Compound, Space group, System, Method, Remark, Result
beta-Ga2O3, C2/m, "Al on Ga's site next to interstitial O, charge +1, spin 1/2, on the Ga site with 6 O at a mean 2.00 Å, about C1 symmetry, nucleus: O with 3 Ga at 1.84 to 1.94 Å, 2.61 Å from the atom with the most spin", HSE, -, ¹⁷O A_iso -6.02 MHz; anisotropic ¹⁷O hyperfine coupling constant b (A∥ = a + 2b) -3.84 MHz; ¹⁷O CQ 5.69 MHz; EFG asymmetry parameter η 0.40; spin-up minus spin-down electron count in the atom's Voronoi cell 0.019 electrons; net s-electron spin within the atom's projector augmented-wave sphere 0.001 electrons
bare Cu(111) surface, -, "reaction Co(CO)3(NO) → O* + C3CoNO3*, 0.88 nm² cell", rev-vdW-DF2//r²SCAN+rVV10, r2SCAN+rVV10 missed its lab check on barriers, barrier height measured from the adsorbed state 0.73 eV; transition-state energy relative to the separated reactants 0.25 eV
amorphous indium gallium zinc oxide with an atomic ratio of In:Ga:Zn = 4:1:1, -, "O atom (bonded to 4 In; to 3 In without the defect; 3.56 Å from the defect) at an O vacancy (charge +2; the missing O was bonded to 3 In and 1 Zn; nearest metals Zn at 2.1 Å, In at 2.4 Å, In at 2.7 Å, In at 2.8 Å and Ga at 3.2 Å)", HSE06 on r²SCAN geometries, such values missed their lab check; a learned potential made the glass; includes a lasting rearrangement of the glass, C_Q (e²qQ/h) of ¹⁷O -1.54 MHz
borophosphosilicate glass with three B and two P to 14 Si (modelled as Si28B6P4O75), -, "one NH3 molecule, at one cell's lowest site, centred 2.04 Å from the nearest atom of the undisturbed glass, closest contact N to B 1.61 Å", r²SCAN+rVV10, not checked against measurements; the glass is a bond-switching model, E(host + dissolved gas) − E(host) − E(free gas) -1.47 eV; zero-point energy correction to the solution energy 0.20 eV
"Ru(0001), with a quarter layer of O in hcp hollows (2×2)", -, "N atom (bonded to 2 C and Zr; one of 2 alike) of intact adsorbed Zr(NMe2)4, coverage 0.99 per nm²", RPBE ΔSCF on r²SCAN+rVV10 geometries, not checked against measurements; the hole is probably overscreened in this small cell, N 1s core-level shift with respect to N bound to 2 C and Zr in gaseous TDMAZ after adding the adsorbate-free surface's work function -0.07 eV
wurtzite GaN with Sr on 4.17% of the cation sites and Ti on 4.17% of the cation sites, -, "stress-free, one quasi-random Ga44Sr2Ti2N48 cell", HSE, not checked against measurements, √(C33^D/ρ) 7.76 km s⁻¹
amorphous TiO₂ with 4.1 OH/nm², -, "reaction O-H* + RuCp2 → O-Ru(C5H5)* + CpH (RuCp2 = bis(cyclopentadienyl)ruthenium), 1.46 nm² cell, gas at 10 Pa", transition-state theory on rev-vdW-DF2//r²SCAN+rVV10, this method missed its lab check on sticking probabilities; one patch of a glass that a learned potential made, "Arrhenius Ea of the reaction from the adsorbed state at 250 °C 1.52 eV; log k (base 10, k in s⁻¹) for the surface reaction from the adsorbed state at 250 °C -3.0; log10(k_rev/s⁻¹) at 250 °C 12.5; log10 γ (γ = reaction probability per collision) at 250 °C -11.6"
bare W(110) surface, -, "triethylaluminium adsorbed, 1.13 nm² cell", r²SCAN+rVV10, "a lower, reacted state exists", molecular adsorption energy (negative if bound) -2.74 eV
N_O in amorphous In-Ga-Zn-O (In:Ga:Zn = 1:4:1), -, "at an O site originally bonded to Ga at 1.82 Å, Ga at 2.03 Å, Ga at 2.18 Å, In at 2.34 Å", HISS, "a learned potential made the glass; not checked against measurements, and a related check on crystals missed; a single hole may be bound too weakly; one site in one model", (0/+1) CTL below the CBM 2.02 eV; (-1/0) CTL below the CBM 1.79 eV; (0/+1) CTL above the VBM 2.05 eV; (-1/0) CTL above the VBM 2.28 eV
molecular O₂ interstitial defect in amorphous InZnO (In/Zn = 1/3), -, "mean over sites beside voids, Fermi level at the conduction band minimum, against O2 gas", r²SCAN, "a learned potential made the glass; not checked against measurements, and a related check on crystals missed; without dispersion", formation energy in charge state 0 1.11 eV; formation energy in charge state -1 0.62 eV; formation energy in charge state -2 0.54 eV
non-crystalline InGaZnO₄, -, "Zn atom (neighbours O at 1.97, 1.97, 1.97 and 1.99 Å; nearest metal Ga at 2.95 Å; 2.4 Å from the defect) at interstitial H (charge +1; as a hydroxyl; nearest metals Ga at 2.3 Å, Zn at 2.4 Å, Zn at 2.6 Å, In at 2.8 Å and In at 2.8 Å)", r²SCAN, such values missed their lab check; a learned potential made the glass; includes a lasting rearrangement of the glass, ⁶⁷Zn NMR quadrupolar coupling parameter C_Q 43.0 MHz; EFG asymmetry parameter η 0.13
CHCHO* + O* → CHCO* + OH* on Mo(111), -, -, harmonic transition-state theory on rev-vdW-DF2, this method missed its lab check on barriers, "log10 of the forward reaction rate per site in s⁻¹ at unit coverages and 200 °C -0.5; log10 of the forward reaction rate per site in s⁻¹ at unit coverages and 300 °C 1.8; log10 of the forward reaction rate per site in s⁻¹ at unit coverages and 400 °C 3.4; log₁₀(k_−1/s⁻¹), reverse step, per site with θ = 1 for each reacting adsorbate, T = 300 °C 2.6"
amorphous Al2O3 with 7.2 OH per nm², -, "reaction O-H* + MoCl5 → O-MoCl4* + HCl at a full inhibitor layer of 1,2,4-triazole (bound by triazole + OH* → C2H2N3* + H2O; 2.7 per nm²), 1.11 nm² cell, gas at 10 Pa", transition-state theory on rev-vdW-DF2//r²SCAN+rVV10, not checked against measurements; one patch of a glass that a learned potential made; the slab has a lower form; with estimated vibrations, "Arrhenius Ea of the reaction from the adsorbed state at 400 °C 1.30 eV; log k (base 10, k in s⁻¹) for the surface reaction from the adsorbed state at 400 °C 3.5; log10(k_rev/s⁻¹) at 400 °C 8.9; log10 γ (γ = reaction probability per collision) at 400 °C -2.9"
amorphous indium gallium zinc oxide with an atomic ratio of In:Ga:Zn = 5:1:6, -, "In atom (bonded to 6 O; to 5 O without the defect; 3.67 Å from the defect) at interstitial H (charge -1; as H on metal; nearest metals In at 1.9 Å, In at 2.0 Å, In at 2.2 Å, Zn at 2.9 Å and In at 3.5 Å)", HSE06 on r²SCAN geometries, "such values missed their lab check, which had only other elements; a learned potential made the glass; usually not the lowest form at this charge; includes a lasting rearrangement of the glass", C_Q(¹¹⁵In) -138 MHz
ruthenium monoaluminide, "Pm3̄m, #221", "surface step running in the [010] direction on the (100) facet with aluminum termination, unreconstructed, one layer high", LDA on rescaled PBEsol geometries, the same calculation in r2SCAN+rVV10 missed its lab check, isolated-step energy per unit length (extrapolated from terrace widths of 6.0 to 14.9 Å) 315.3 meV/Å
aqueous protolytic equilibrium [Sc(HO₂)(H₂O)₅]²⁺ ⇄ [Sc(HO₂)(OH)(H₂O)₄]⁺ + H⁺, -, "ligand, in any protonation state: peroxide", ωB97M-V/SMD//B3LYP-D4 with 12 explicit outer waters, this method missed its lab check; the method's mean absolute error on like measurements is 1.6 log units, −log Ka at 25 °C 2.2; ΔrG° at 25 °C 12.3 kJ/mol
wurtzite GaN, P63mc, "Pt on Ga's site, charge 0, spin 3/2, about C3v symmetry, nucleus: Ga with 4 N at 1.94 to 1.96 Å, 5.21 Å from the atom with the most spin", HSE, the isotropic part lacks core polarization, gallium-69 contact hyperfine constant 2.45 MHz; Ga-69 dipolar hyperfine constant A_dip (A∥ = A_iso + 2A_dip) 0.33 MHz
"the aqueous cleavage of the Si-C bond of Si(OH)3-CH2Cl (a cluster model of a low-k film, as made or after a plasma) by water", -, "3 further explicit waters, in pure water, an alternative to the lowest path found, associative path", PBE0-D3(BJ)/SMD//B3LYP-D4, this method missed its lab check, Δ‡G at 25 °C (greatest increase from the reactants or any preceding local minimum) 167.3 kJ/mol
Si-terminated bare CoSi₂(111) surface (outermost trilayer Si-Co-Si), -, "surface Co atom (bonded to 7 Si, and to C of the adsorbate; 0.4 Å below the adsorbate-free surface's top heavy atom) beside reacted CF3COOH (split into OH (on Co and Si) and C2F3O (on Co and Si)), coverage 0.91 per nm²", r²SCAN+rVV10, other products may be lower, shortest Co-Si bond distance 2.20 Å; d_max(Co–Si) 2.45 Å; cobalt–carbon bond distance to the adsorbate 1.83 Å
quartz (silicon(IV) oxide), "P3₂21, #154", "Y_Si center, net spin 1 μB at charge 0 and 0 μB at charge -1", HISS, it has rearranged away from the named sites; this method missed its lab check, (-1/0) CTL above the VBM 2.28 eV; (-1/0) CTL below the CBM 6.69 eV
Si in place of Hf paired with a vacancy of O at the 180° domain wall on (010) in polar orthorhombic (Pca21) Hf0.5Zr0.5O2, -, "with the tetragonal pattern kept and the polar layers in register, cations ordered in planes that alternate along c, charge 0, defect at (0, 0, 0) and (0.25, -0.25, 0.25) of the non-polar parent's cell, 3-fold O site, one defect per 53 Å² of wall", r²SCAN+rVV10, -, minimum bond length at Si in the minimum-energy configuration at the domain wall 1.67 Å; net Bader charge of Si at its preferred position at the wall 3.30 e; shortest bond distance around Si in the more stable domain 1.67 Å; Bader partial charge of the silicon atom in its preferred domain 3.30 e
"undercoordinated In with one dangling bond, two bonds to As and one to O near the interface of HfO₂-capped, In-terminated InAs(001)", -, "0.3 Å into the InAs from interface 1, the upper cation-terminated (001) face of InAs against HfO2, total charge +1, reaction: In-H + H on an anion → bare In + H2", r²SCAN, one path at one site in one model; only H's modes are counted; not checked against measurements, "ΔZPE of the forward barrier for H -0.102 eV; forward-barrier shift from zero-point motion with deuterium -0.072 eV; change in reverse barrier height due to zero-point energy, H case -0.018 eV; ZPVE correction to the reverse reaction barrier with D -0.012 eV; reaction ZPE change, products minus reactants, with ¹H -0.085 eV; ZPE(final state) − ZPE(initial state), D isotope -0.060 eV"
"O–Tc pair (neutral atoms, isolated)", -, "lowest electronic state found, relative to the separate atoms", scalar-relativistic CCSD(T), not checked against measurements, interaction energy ΔE_int at 1.3 Å 0.944 eV; interaction energy ΔE_int at 1.4 Å -2.172 eV; interaction energy ΔE_int at 1.5 Å -3.626 eV
clean TiN(100), -, "surface N atom (bonded to 5 Ti, and to Mo of the adsorbate; level with the adsorbate-free surface's top heavy atom) beside the adsorbed product of the step MoCl5 → MoCl4* + Cl*, coverage 0.86 per nm²", r²SCAN on r²SCAN+rVV10 geometries, the product may have lower forms, "Bader atomic charge q(N) in the electronic ground state -1.72 e; Q_Bader of N (final state, incl. core-hole charge) -1.46 e"
gas-phase dissociation InH3(NMe3) → InH2(NMe3) + H, -, -, CCSD(T)//ωB97X-D3(BJ), not checked against measurements, bond dissociation energy at 0 K 3.20 eV
Si₂₇C₁₈O₄₅H₅₄ model of porous organosilicate glass (SiCOH) with two methyls for every three silicon atoms, -, "reaction Si-O + HBr → Si-Br + H-O of one molecule with one Si-O bond, lowest found in a search over such bonds", PBE0-D3(BJ) on r²SCAN+rVV10 geometries, "barely checked against measurements; the glass is a bond-switching model; probably about 0.2 eV too low, to judge by coupled cluster on molecules", ETS (vs. free gas + empty glass) 0.77 eV
H:In₀.₅Ga₀.₅P(001)-2×2, -, "reaction AsH3(g) + H* → AsH2* + H2(g) (exchange with a surface group; the molecule's H atom bonds to the surface group's H atom, and the rest of the molecule stays on the surface) at a surface P atom, one H on each dimer, 1.28 nm² cell", r²SCAN+rVV10, one random arrangement of the alloy, "transition-state interatomic distance of the H–H bond made in the reaction 0.88 Å; d(As–H) at the TS (bond cleaved) 1.97 Å; d(P–H) at the TS (bond cleaved) 1.92 Å; lower bound on ν‡ (imaginary mode, absolute value) 255 cm⁻¹"
HfRhSn, P-62m, r2SCAN structure, r²SCAN + Boltzmann transport with a constant mean free path, "this method missed its lab check; so anisotropic that a polycrystal's value can lie far from the mean; numerically unsure, as it hardly conducts in one direction", nH(295 K) from the magnitude of the mean Hall coefficient 0.134 ×10²² cm⁻³
zinc-blende AlP, F-43m, "interstitial Ni, with the pure elements as reservoirs", rev-vdW-DF2 with HSE06 band edges, a lower state may be missing; not checked against measurements, defect formation energy at mid-gap 0.87 eV; favoured charge state with the Fermi energy at the middle of the band gap 0.00 e
gaseous tris(dimethylamido)(isopropyl)tin (Sn(iPr)(NMe2)3), -, "C atom (bonded to 3 H and N; one of 6 alike), isolated molecule", r²SCAN ΔSCF on r²SCAN+rVV10 geometries, -, "C 1s ionization potential (IP, relative to vacuum, aligned to one experimental line) 290.79 eV; ΔEB(C 1s) relative to C bound to 4 H in CH₄(g) -0.05 eV; initial-state contribution to the carbon 1s chemical shift from carbon with 4 bonded hydrogen neighbours in CH₄ vapour 0.85 eV; C 1s core-level shift minus its initial-state part, relative to C bonded to 4 H in gas-phase CH₄ -0.90 eV"
gas-phase DEA channel CH₂CHO + e⁻ → HCO + CH₂⁻, -, parent molecule: vinoxy radical, r²SCAN-D4//ωB97X-D3(BJ), not checked against measurements, 0 K thermochemical limit for the reaction 3.61 eV
the reaction MoCl* → Mo* + Cl* on Si-terminated tetragonal MoSi2(112), -, -, harmonic transition-state theory on optB88-vdW//rev-vdW-DF2, the same calculation in rev-vdW-DF2 missed its lab check on barriers, "log₁₀ of the forward rate constant kf (s⁻¹) at 200 °C 1.0; log₁₀ of the forward rate constant kf (s⁻¹) at 300 °C 2.9; log₁₀ of the forward rate constant kf (s⁻¹) at 400 °C 4.3; log₁₀(k_−1/s⁻¹), reverse step, per site with θ = 1 for each reacting adsorbate, T = 300 °C 8.7"